DFT results

Co6RhIr3 [P3m1]; MACE-MPA-0 (machine-learned potential); lowest optical phonon at the zone centre (negative if imaginary): 35.66 cm⁻¹
CoGe2 [Cmce], ε_biax = +3% in the (100) plane; DFT (r2SCAN); lattice constant a: 10.56 Å; lattice constant b: 5.767 Å; lattice constant c: 5.770 Å; density: 7.720 g/cm³; mean distance to the nearest neighbour: 2.480 Å; shortest distance from Co to its first shell of neighbours: 2.467 Å [measured: unstrained CoGe2 (face-centered orthorhombic): density = 7.5 g/cm³]
SnGe2STe2 [P-3m1]; r2SCAN-L (remark: doubtful: it includes the strain energy of another functional's geometry); formation energy: -0.11 eV per atom
Al7PSb6 [I-4m2]; DFT (PBEsol); formation energy: -0.14 eV per atom
ScSi2 [Fm-3m]; LDA (VWN) (remark: doubtful: it includes the strain energy of another functional's geometry); energy relative to the Cmcm structure: 651.3 meV/atom
Ba2LiAg3Al4 [P-4m2], on the lattice of Ba2LiAg3Sn4; DFT (r2SCAN); mean distance to the nearest neighbour: 2.947 Å; mean distance from the Al site to its first shell of neighbours: 2.793 Å
SnSe2 [P21/c]; MACE-MPA-0 (machine-learned potential) (remark: doubtful: it includes the strain energy of another functional's geometry); formation energy: -0.29 eV per atom [measured: SnSe2 (P-3m1): formation enthalpy = -124.7 kJ/mol, or -0.4308 eV/atom (298 K)]
2H-WTe2, under an applied pressure of 1 GPa; DFT (LDA); volume: 23.4 Å³ per atom
Gd4PtHg2Ga [Pmmm]; DFT (PBEsol); density of states within about 0.2 eV of the Fermi level: 0.863 states/eV per atom; spin polarisation near the Fermi level: 0.74 %; largest spin moment on one atom: 7.019 μB
InAg2SbSe4 [Cmme]; SevenNet-0 (machine-learned potential); volume: 23.9 Å³ per atom
ordered In0.875Ga0.125Se0.5S0.5 [P3m1]; r2SCAN+D3(BJ); computed smallest direct gap: 0.979 eV
Ru3FeSc2C2P2 [Cm], ε_biax = +0.8% in the (100) plane; PET-MAD-S 1.6 (machine-learned potential); volume: 13.4 Å³ per atom
AlScIn2O6 [C2/m]; WC; volume: 11.1 Å³ per atom
AuAgIn2 [P3m1]; r2SCAN+rVV10; density of states within about 0.2 eV of the Fermi level: 0.371 states/eV per atom; mean Fermi velocity: 8.450 10⁵ m/s
Li2TeCl6 [P-31c]; rev-vdW-DF2; energy relative to the P-31m order with 67% unlike pairs: -0.682 meV/atom
AgRuF6 [R-3], +2.4% strain applied along the [0001] axis; HLE17; largest spin moment on one atom: 2.205 μB
SrGe2I6 [C2/m], +2% biaxial strain in (001), no Poisson relaxation; DFT (LDA); energy relative to the unstrained cell: 3.948 meV/atom; mean in-plane stress, positive in tension: 0.804 GPa
ordered GaSbP1.25As0.75 [Pmm2], constrained to the Ga4Al4P5As3 lattice; DFT (r2SCAN); mean distance to the nearest neighbour: 2.397 Å; mean distance from the Sb site to its 4 nearest neighbours: 2.614 Å
La2YLi3O6 [C2/m]; SevenNet-l3i5 (machine-learned potential) (remark: without LO-TO splitting); highest zone-center phonon frequency: 842 cm⁻¹
AuBF5 [P4/n]; rVV10; lowest optical phonon at the zone centre (negative if imaginary): 28.30 cm⁻¹
TaWSi4C6 [P3m1]; DFT (r2SCAN); density of states within about 0.4 eV of the Fermi level: 0.275 states/eV per atom
Bi4Sb3Se [Pm], on the lattice of Bi4As3Se; DFT (r2SCAN); computed band gap: 0.00 eV
Mo2Ta [Fd-3m], constrained to the TaV2 lattice; MACE-MPA-0 (machine-learned potential); bulk modulus: 504 GPa
Kr [Fm-3m]; QSGW; computed band gap: 12.47 eV [measured: Kr (solid, Fm-3m): band gap = 11.7 eV (20 K, optical absorption)]